DFT results

r²SCAN gives InScYN₃ [No. 156] ([11-20]–[0001] shear strain: +3.6%) an energy relative to the unstrained cell of 4.857 meV/atom and a shear stress of 3.360 GPa.
r²SCAN gives Al₅GaN₄As₂ [No. 156] (+3% equibiaxial strain in (0001), other strain components zero) a density of states within about 0.4 eV of the Fermi level of 0.082 states/eV per atom.
revTPSS predicts that AlIn5PAs5 [Pm] has a calculated smallest direct gap of 0.201 eV.
DFT-LDA gives Bi₅SbSe₆ [No. 156] ([1-100]–[0001] shear strain: +6.75%) an energy relative to the unstrained cell of 16.93 meV/atom and a shear stress of 2.868 GPa.